First-principles data

α-quartz SiO$_{2}$ (P3$_{2}$21, No. 154), pair made of an aluminum-for-silicon substitution and an aluminum-for-silicon substitution, charge -1, spin 1/2, about C1 symmetry, nucleus: Si with 4 O at 1.58 to 1.62 Å, 3.92 Å from the atom with the most spin
functional: HSE
net spin on the atom (in its Voronoi cell): 0.001 electrons
net d spin on the atom (in its PAW sphere): 0.001 electrons

Si$_{2}$N$_{2}$O (Cmc2$_{1}$, No. 36), pair made of an oxygen-site vacancy and a nitrogen-on-oxygen antisite defect, charge +2, spin 1/2, about Cs symmetry, nucleus: Si with 1 O at 1.61 Å and 3 N at 1.70 to 1.75 Å, 4.18 Å from the atom with the most spin, mean of 2 alike
functional: HSE
net spin on the atom (in its Voronoi cell): 0.003 electrons
net p spin on the atom (in its PAW sphere): 0.001 electrons
net d spin on the atom (in its PAW sphere): 0.001 electrons

beta-SiC, pair made of a hydrogen interstitial and a silicon-site vacancy, 3C polytype, charge 0, spin 3/2, about C3v symmetry, nucleus: C with 3 Si at 1.85 Å, with the most spin, mean of 3 alike
functional: r2SCAN on HSE06 geometries
remark: a state with opposed spins is lower; not HSE06's ground state
net spin on the atom (in its Voronoi cell): 0.730 electrons

diamond cubic Si (Fd-3m), Sn on Si's site next to interstitial C, charge +1, spin 1/2, about Cs symmetry, nucleus: Si with 4 Si at 2.33 to 2.36 Å, 3.2 Å from the atom with the most spin, mean of 2 alike
functional: HSE
remark: sensitive to the k-mesh
net spin on the atom (in its Voronoi cell): 0.037 electrons
net s spin on the atom (in its PAW sphere): 0.004 electrons
net p spin on the atom (in its PAW sphere): 0.015 electrons
net d spin on the atom (in its PAW sphere): 0.001 electrons

baddeleyite-type HfO$_{2}$, tungsten interstitial, charge -1, spin 1/2, about C1 symmetry, nucleus: W with 5 O at 2.11 to 2.28 Å and 2 Hf at 2.55 to 2.58 Å, part of the defect and with the most spin
functional: DD-PBE0 on HSE06 geometries
net spin on the atom (in its Voronoi cell): 0.708 electrons

wurtzite GaN (P63mc), interstitial Fe, charge +2, spin 2, about Cs symmetry, nucleus: Fe with 3 N at 1.93 to 2.08 Å and 6 Ga at 2.31 to 2.60 Å, part of the defect and with the most spin
functional: DD-PBE0 on HSE06 geometries
net spin on the atom (in its Voronoi cell): 3.357 electrons

beta-Si3N4 (P63/m), Ge on Si's site next to interstitial O, charge -1, spin 1/2, about C1 symmetry, nucleus: Si with 1 O at 1.76 Å and 4 N at 1.77 to 1.90 Å, 1.76 Å from the atom with the most spin
functional: DD-PBE0 on HSE06 geometries
remark: this charge is never the stable one
net spin on the atom (in its Voronoi cell): -0.011 electrons

InGaZnO$_{4}$ (P2/m, No. 10), technetium-for-gallium substitution, Ga and Zn ordered in rows, charge +2, spin 1, about Cs symmetry, nucleus: In with 6 O at 2.13 to 2.26 Å, 3.67 Å from the atom with the most spin, mean of 2 alike
functional: DD-PBE0 on HSE06 geometries
net spin on the atom (in its Voronoi cell): 0.004 electrons

ordered Hf$_{0.5}$Zr$_{0.5}$O$_{2}$ (Pc, No. 7), aluminum-for-zirconium substitution, polar orthorhombic phase, Hf and Zr in alternate (001) planes, charge +1, spin 1, about C1 symmetry, nucleus: Hf with 7 O at 2.09 to 2.21 Å, 2.17 Å from the atom with the most spin
functional: HSE
remark: a lower, rearranged state exists
net spin on the atom (in its Voronoi cell): -0.012 electrons
net s spin on the atom (in its PAW sphere): -0.001 electrons
net p spin on the atom (in its PAW sphere): -0.001 electrons
net d spin on the atom (in its PAW sphere): -0.011 electrons

wurtzite AlN, chlorine-for-nitrogen substitution, charge -1, spin 1/2, about Cs symmetry, nucleus: Cl with 4 Al at 2.10 to 2.36 Å, part of the defect, 2.31 Å from the atom with the most spin
functional: PBEsol on HSE06 geometries
net spin on the atom (in its Voronoi cell): 0.072 electrons

alpha-Al2O3 (R-3c), Si on Al's site next to interstitial H, charge +1, spin 1/2, about C1 symmetry, nucleus: Si with 6 O at 1.76 to 1.88 Å, part of the defect, 3.61 Å from the atom with the most spin
functional: HSE
remark: this charge is never the stable one
net spin on the atom (in its Voronoi cell): 0.003 electrons
net s spin on the atom (in its PAW sphere): 0.001 electrons
net p spin on the atom (in its PAW sphere): 0.001 electrons
net d spin on the atom (in its PAW sphere): 0.001 electrons

m-ZrO$_{2}$, titanium-for-zirconium substitution, charge +2, spin 1, about C1 symmetry, nucleus: O with 3 Zr at 2.06 to 2.14 Å, 4.99 Å from the atom with the most spin
functional: r2SCAN on HSE06 geometries
remark: a lower, rearranged state exists
net spin on the atom (in its Voronoi cell): 0.054 electrons

cubic GaAs, fluorine-for-arsenic substitution, charge +1, spin 1/2, about Cs symmetry, nucleus: As with 4 Ga at 2.45 Å, 6.19 Å from the atom with the most spin, mean of 2 alike
functional: DD-PBE0 on HSE06 geometries
remark: this charge is never the stable one
net spin on the atom (in its Voronoi cell): 0.017 electrons